Computed values

* O on Ir(111) under +6% strain: PET-MAD (a learned potential) oxygen adsorption energy (θ = 1/4 ML) -3.44 eV, O adsorption energy (θ = 1/4 → 1/2 ML) -2.51 eV, differential O adsorption energy from 1/2 to 1 ML -1.73 eV, O–surface stretching frequency at 1/4 ML 384 cm^-1
* O on Ni(111) under +4.85% strain: PET-MAD (a learned potential) oxygen adsorption energy (θ = 1/4 ML) -3.79 eV, O adsorption energy (θ = 1/4 → 1/2 ML) -3.07 eV, differential O adsorption energy from 1/2 to 1 ML -1.56 eV, O–surface stretching frequency at 1/4 ML 485 cm^-1
* O on Os(0001) under -1% strain: PET-MAD (a learned potential) oxygen adsorption energy (θ = 1/4 ML) -3.36 eV, O adsorption energy (θ = 1/4 → 1/2 ML) -3.05 eV, differential O adsorption energy from 1/2 to 1 ML -2.41 eV, O–surface stretching frequency at 1/4 ML 529 cm^-1